Computed values

Crystal & Space group & System & Theory & Remark & Result \\
\hline
reaction IrCp(CO)2* + O* → Ir(cyclo[CCHCHCHCH])(CO)2* + OH* on Ir(211) precovered with 7.7 O per nm² & - & supercell area of 1.82 nm² & r2SCAN+rVV10//rev-vdW-DF2 & the same calculation in rev-vdW-DF2 missed its lab check on clean surfaces' barriers; the clean surface's cell may differ in width & TS energy shift, covered minus clean surface, gas-referenced 3.00 eV \\
bare (110) surface of RuO2 & - & ordered monolayer of the phosphonic acid C12H27O3P (R-PO(OH)2 → RPO3H* + H*, R = dodecyl, H* on a surface anion), Γ = 2.55 molecules nm⁻², 1/cell & rev-vdW-DF2 & this kind of calculation missed its lab check; r2SCAN+rVV10's magnetism here may be an artefact; such tilts were far too large; without spin, though the layer may be magnetic & off-normal tilt of the molecular chains 63 deg \\
zinc-blende AlP & F-43m & La on Al's site, neutral & r2SCAN + T-matrix and Boltzmann transport & this method missed its lab check & critical defect concentration for a 10% drop in κL at 300 K 2.9e+18 cm^-3; critical defect concentration for a 50% drop in κL at 300 K 4.7e+19 cm^-3 \\
AuAl2 & Fm-3m & free-standing 1.17 nm diameter [100] nanowire, 36 atoms per repeat, as Al24Au12, 300 K, current along the wire & RPBE on rescaled r2SCAN geometries & not checked against measurements; partly reconstructed from the ideal cut & ballistic conductance 7.60 G₀; ballistic electrical conductance divided by cross-section area 0.528 ×10¹⁵ S/m²; ballistic conductance per unit area relative to bulk 0.727; conductivity relative to bulk at the same constant relaxation time 0.258 \\
an extra F atom in amorphous Ta50N32O18 & - & mean over cells, without zero-point energy & DFT (r2SCAN) & not checked against measurements; a site's energy may be too low, if the glass itself settled; a cell of the glass isn't fully settled; a most stable site has a host atom moved to another place, and a lower one may have been missed; a learned potential made the glass & incorporation energy per atom at the most stable site (F2 gas reference) -4.51 eV \\
adsorbed Mn monomer on Au(111) stretched biaxially by 1.5% & - & - & r2SCAN+rVV10 & this method missed its lab check on metal adatoms & Ead, free-atom reference (negative for exothermic adsorption) -2.930 eV \\
indium zinc oxide (amorphous, 2 In per 1 Zn) & - & O atom (of those within 4 Å) whose 1s level changes most at an O vacancy (charge 0) & LAK ΔSCF on r2SCAN geometries & not checked against measurements; a learned potential made the glass; some sites may ionize in a larger cell; some sites aren't minima in HSE06; some sites include a lasting rearrangement of the glass & average O 1s binding energy shift of 23 sites with respect to the O average in the defect-free film -0.11 eV; Eb(O 1s, lowest of 23 sites) − Eb(O 1s, defect-free film mean) -0.95 eV; O 1s binding energy minus its mean over O atoms in the defect-free film, highest of 23 sites 0.42 eV; 1σ of the O 1s CLS (N = 23 sites) 0.30 eV; site-averaged O 1s CLS in 3-fold indium coordination (7 sites, site BE minus mean O BE in the defect-free film) -0.26 eV; O 1s core-level shift (CLS) from the mean O 1s binding energy of the defect-free film, averaged over the 6 sites with 3 In and 1 Zn nearest neighbours 0.13 eV \\
Mg-doped AlSb (F-43m, 2.7×10²⁰ cm⁻³, 1.56% of Al sites substituted) & - & periodic dopant array, charge state q = 0, cell fixed to the undoped r2SCAN+rVV10 lattice, no SOC & LAK on r2SCAN geometries & not checked against measurements & shift of the valence band maximum on doping, referenced to the host atomic cores 0.048 eV; remaining spectral weight at the top of the valence band 94 %; Mg character of the VBM 0.4 %; doping-induced conduction band edge shift (aligned at the host cores) 0.023 eV; unfolded spectral weight of the conduction band minimum 99 %; fraction of the conduction band edge state on magnesium 0.1 % \\
monoclinic HfO2 & P21/c & N on O's site next to Sn on Hf's site, charge 0, spin 1/2, on the O site with 3 Hf at a mean 2.08 Å, about C1 symmetry, nucleus: N with 1 Sn at 2.06 Å and 2 Hf at 2.16 to 2.19 Å, part of the defect and with the most spin & hybrid DFT (HSE06) & this charge is never the stable one & l = 1 component of the spin population in the atom's PAW sphere 0.543 electrons \\
free-standing (101) slab of tetragonal (P42/nmc) Hf0.5Zr0.5O2 with 6 cation layers & - & indexed on a 3.6 × 3.6 × 5.2 Å cell, Hf and Zr in alternate planes, bare, doped with 1 Si for Hf per 45 Å² cell, dopants in the outermost cation layer & LDA on r2SCAN+rVV10 geometries & the same calculation in r2SCAN+rVV10 missed its lab check; the doped film is only metastable & Si segregation energy relative to the slab centre (negative if favourable) -0.017 eV per Si \\
zinc-blende SiGe & F-43m & Mn on Si's site, an ordered alloy, charge +1, spin 1, about Td symmetry, nucleus: Si with 4 Ge at 2.40 Å, 6.8 Å from the atom with the most spin, mean of 12 alike & PBEsol on HSE06 geometries & may be spin-contaminated; the isotropic part lacks core polarization & ²⁹Si isotropic hyperfine coupling constant -0.48 MHz; ²⁹Si dipolar hyperfine coupling T (A∥ = a_iso + 2T) 0.15 MHz \\
adsorbed AlH(CH3)2 on the aluminum-terminated (110) surface of Al3Ti already bearing 8.6 CH3 per square nanometer & - & supercell area of 1.4 nm² & RPBE//rev-vdW-DF2 & the same calculation in rev-vdW-DF2 missed its lab check on clean surfaces; an adsorbed state may be short-lived; the layer has a lower arrangement that the search missed; the layer is metastable; it binds differently on the clean surface & E_ads − E_ads(clean surface), positive if weaker 0.88 eV \\